Computed values

detailed balance with unit sticking on rev-vdW-DF2 gives SiHF3 adsorbed on Ru(0001) (remark: this method missed its lab check on binding energies) a log10 of the thermal desorption rate constant k_des in s⁻¹ at 200 °C of 13.3, a log10 of the thermal desorption rate constant k_des in s⁻¹ at 300 °C of 13.5 and a log10 of the thermal desorption rate constant k_des in s⁻¹ at 400 °C of 13.6.
detailed balance with unit sticking on rev-vdW-DF2 gives SiI3CH3_ads on copper (111) (remark: this method missed its lab check on binding energies) a log10 of the thermal desorption rate constant k_des in s⁻¹ at 200 °C of 8.3, a log10 of the thermal desorption rate constant k_des in s⁻¹ at 300 °C of 9.7 and a log10 of the thermal desorption rate constant k_des in s⁻¹ at 400 °C of 10.7.
detailed balance with unit sticking on r2SCAN+rVV10//rev-vdW-DF2 predicts that HI on the mixed cobalt/silicon-terminated CoSi2 (110) surface (remark: the same calculation in rev-vdW-DF2 missed its lab check on binding energies; some starts fell apart, so it may be short-lived) has a log10 of the thermal desorption rate constant k_des in s⁻¹ at 200 °C of 9.0, a log10 of the thermal desorption rate constant k_des in s⁻¹ at 300 °C of 9.9 and a log10 of the thermal desorption rate constant k_des in s⁻¹ at 400 °C of 10.5.
detailed balance with unit sticking on RPBE//rev-vdW-DF2 predicts that HF adsorbed on Ru/Si-terminated CsCl-type RuSi(110) (remark: the same calculation in rev-vdW-DF2 missed its lab check on binding energies) has a log10 of the thermal desorption rate constant k_des in s⁻¹ at 200 °C of 13.1, a log10 of the thermal desorption rate constant k_des in s⁻¹ at 300 °C of 13.1 and a log10 of the thermal desorption rate constant k_des in s⁻¹ at 400 °C of 13.0.
detailed balance with unit sticking on r2SCAN+rVV10//rev-vdW-DF2 predicts that CH3C(CH3)O_ads on cobalt (0001) (remark: the same calculation in rev-vdW-DF2 missed its lab check on binding energies) has a log10 of the thermal desorption rate constant k_des in s⁻¹ at 200 °C of 5.8, a log10 of the thermal desorption rate constant k_des in s⁻¹ at 300 °C of 7.9 and a log10 of the thermal desorption rate constant k_des in s⁻¹ at 400 °C of 9.4.
detailed balance with unit sticking on r2SCAN+rVV10//rev-vdW-DF2 predicts that SiH2Cl2/IrSi(011), Si-terminated, axes b < a < c (remark: the same calculation in rev-vdW-DF2 missed its lab check on binding energies; some starts fell apart, so it may be short-lived) has a log10 of the thermal desorption rate constant k_des in s⁻¹ at 200 °C of 10.9, a log10 of the thermal desorption rate constant k_des in s⁻¹ at 300 °C of 11.7 and a log10 of the thermal desorption rate constant k_des in s⁻¹ at 400 °C of 12.2.
detailed balance with unit sticking on RPBE//rev-vdW-DF2 gives CH2CHC(O)CHCHCCH_ads on molybdenum (110) (remark: the same calculation in rev-vdW-DF2 missed its lab check on binding energies) a log10 of the thermal desorption rate constant k_des in s⁻¹ at 200 °C of -30.9, a log10 of the thermal desorption rate constant k_des in s⁻¹ at 300 °C of -21.7 and a log10 of the thermal desorption rate constant k_des in s⁻¹ at 400 °C of -15.3.
detailed balance with unit sticking on rev-vdW-DF2 gives adsorbed SiHF3 on the Si termination of C49-TiSi2(021) (indexed with a < c < b) (remark: this method missed its lab check on binding energies) a log10 of the thermal desorption rate constant k_des in s⁻¹ at 200 °C of 13.4, a log10 of the thermal desorption rate constant k_des in s⁻¹ at 300 °C of 13.6 and a log10 of the thermal desorption rate constant k_des in s⁻¹ at 400 °C of 13.7.
detailed balance with unit sticking on r2SCAN+rVV10//rev-vdW-DF2 predicts that Ti(N(CH3)2)2Cl2 adsorbed on N/Ti-terminated TiN(100) (remark: the same calculation in rev-vdW-DF2 missed its lab check on binding energies) has a log10 of the thermal desorption rate constant k_des in s⁻¹ at 200 °C of -18.6, a log10 of the thermal desorption rate constant k_des in s⁻¹ at 300 °C of -11.5 and a log10 of the thermal desorption rate constant k_des in s⁻¹ at 400 °C of -6.5.
detailed balance with unit sticking on optB88-vdW//rev-vdW-DF2 predicts that BH3_ads on iridium (211) (remark: the same calculation in rev-vdW-DF2 missed its lab check on binding energies; some starts fell apart, so it may be short-lived) has a log10 of the thermal desorption rate constant k_des in s⁻¹ at 200 °C of -7.2, a log10 of the thermal desorption rate constant k_des in s⁻¹ at 300 °C of -3.1 and a log10 of the thermal desorption rate constant k_des in s⁻¹ at 400 °C of -0.2.
detailed balance with unit sticking on rev-vdW-DF2 gives adsorbed SiFI3 on the Mo–Si-terminated t-MoSi2(110) surface (t = tetragonal) (remark: this method missed its lab check on binding energies) a log10 of the thermal desorption rate constant k_des in s⁻¹ at 200 °C of -15.2, a log10 of the thermal desorption rate constant k_des in s⁻¹ at 300 °C of -9.6 and a log10 of the thermal desorption rate constant k_des in s⁻¹ at 400 °C of -5.7.
detailed balance with unit sticking on optB88-vdW//rev-vdW-DF2 predicts that CO2* on Al-terminated Al3Ti(110) (remark: the same calculation in rev-vdW-DF2 missed its lab check on binding energies) has a log10 of the thermal desorption rate constant k_des in s⁻¹ at 200 °C of 6.9, a log10 of the thermal desorption rate constant k_des in s⁻¹ at 300 °C of 8.6 and a log10 of the thermal desorption rate constant k_des in s⁻¹ at 400 °C of 9.7.
detailed balance with unit sticking on rev-vdW-DF2 predicts that AlHBr2_ads on tungsten (110) (remark: this method missed its lab check on binding energies; some starts fell apart, so it may be short-lived) has a log10 of the thermal desorption rate constant k_des in s⁻¹ at 200 °C of -14.0, a log10 of the thermal desorption rate constant k_des in s⁻¹ at 300 °C of -8.6 and a log10 of the thermal desorption rate constant k_des in s⁻¹ at 400 °C of -4.9.
detailed balance with unit sticking on r2SCAN+rVV10//rev-vdW-DF2 predicts that CH3CHCHC(CH3)O on Al-terminated θ-CuAl2(001) (remark: the same calculation in rev-vdW-DF2 missed its lab check on binding energies) has a log10 of the thermal desorption rate constant k_des in s⁻¹ at 200 °C of -8.8, a log10 of the thermal desorption rate constant k_des in s⁻¹ at 300 °C of -4.0 and a log10 of the thermal desorption rate constant k_des in s⁻¹ at 400 °C of -0.6.
detailed balance with unit sticking on rev-vdW-DF2 gives atomic F on the mixed Si/Ti-terminated Ti5Si3(0001) surface (remark: this method missed its lab check on binding energies; the program warned about an electronic state) a log10 of the thermal desorption rate constant k_des in s⁻¹ at 200 °C of -53.7, a log10 of the thermal desorption rate constant k_des in s⁻¹ at 300 °C of -41.8 and a log10 of the thermal desorption rate constant k_des in s⁻¹ at 400 °C of -33.3.
detailed balance with unit sticking on r2SCAN+rVV10//rev-vdW-DF2 gives adsorbed CH3Br on Si-terminated tetragonal WSi2(112) (remark: the same calculation in rev-vdW-DF2 missed its lab check on binding energies) a log10 of the thermal desorption rate constant k_des in s⁻¹ at 200 °C of 10.0, a log10 of the thermal desorption rate constant k_des in s⁻¹ at 300 °C of 10.7 and a log10 of the thermal desorption rate constant k_des in s⁻¹ at 400 °C of 11.1.